DFT results

r2SCAN predicts that Al(N3)3 (R-3) has a theoretical band gap of 3.78 eV. r²SCAN+rVV10 gives LiYZn₂S₄ (P-3m1, #164) a net moment of 0.00 μB per atom. HSE06 predicts that RbLiO₂ (C2/m, #12) has a theoretical least direct gap of 4.46 eV. r²SCAN+U predicts that LaCrO₃(11-20) surface (R-3c, #167) has a surface energy of 1.51 J/m². r²SCAN+rVV10 predicts that AgCuSF6 (P1) has a density of 4.24 g/cm³, an energy above competing phases of 99 meV/atom and a cohesive energy of 3.30 eV/atom. r2SCAN predicts that CeMnFeB₆ (C2/m, #12) has a volume of 9.2 Å³ per atom. r²SCAN+rVV10 gives Cu3AlAs2 (Cm) a net moment of 0.00 μB per atom. r2SCAN gives PdRuMoO₆ (P1, #1) a volume of 11.5 Å³ per atom. r2SCAN gives Fe₇CoRh₆(112) surface (P4/mmm, #123) a work function of 4.53 eV. r²SCAN+U gives Li₂Al₂CrO₅ (C2/m, #12) a largest atomic moment of 3.05 μB and a magnetisation of 0.52 T. r2SCAN predicts that CuSc₂O₄ (P2₁/c, #14) has a volume of 11.5 Å³ per atom. r²SCAN+rVV10 gives HfTi₂Se₄ (Pnnm, #58) a density of 6.89 g/cm³, an energy above competing phases of 97 meV/atom, a cohesive energy of 5.22 eV/atom and a states at Fermi level of 0.49 per eV per atom. r²SCAN+rVV10 predicts that AuCAs (Pm, #6) has an energy of formation of 0.04 eV per atom. r²SCAN+rVV10 predicts that Ge₂SiS₆ (R-3m, #166) has a density of 3.48 g/cm³, an energy above competing phases of 119 meV/atom and a cohesive energy of 3.89 eV/atom. r2SCAN gives Zr₃O₃N₂ (Cmcm, #63) a volume of 14.3 Å³ per atom. r²SCAN+rVV10 gives TbInSiO₅ (C2/c, #15) a volume of 12.8 Å³ per atom. r2SCAN predicts that Ga₈Si (I4/mmm, #139) has a net moment of 0.00 μB per atom. r2SCAN predicts that BeGa₂SiN₄ (P3m1, #156) has a theoretical band gap of 1.73 eV. r²SCAN+rVV10 predicts that SiN₂O₇ (P-1, #2) has a density of 2.22 g/cm³, an energy above competing phases of 28 meV/atom and a cohesive energy of 4.47 eV/atom. r2SCAN gives L12 Co₃Pt(111) surface a work function of 5.01 eV. r2SCAN predicts that fct FePt has a density of 14.98 g/cm³, an energy above competing phases of -49 meV/atom, a cohesive energy of 5.51 eV/atom and a states at Fermi level of 0.62 per eV per atom. In experiments on FePt (tetraferroplatinum, tetragonal, P4/mmm), the density is 15.16 g/cm³. r2SCAN predicts that MgBe2N2 (P-4m2) has an energy of formation of -1.12 eV per atom. r²SCANh predicts that spinel Sn₃N₄ has a theoretical band gap of 1.69 eV. When it is measured, the band gap is 1.55 eV (γ, spinel). r2SCAN predicts that AgAlO₂ (I-42d, #122) has a density of 5.48 g/cm³, an energy above competing phases of 84 meV/atom and a cohesive energy of 5.13 eV/atom.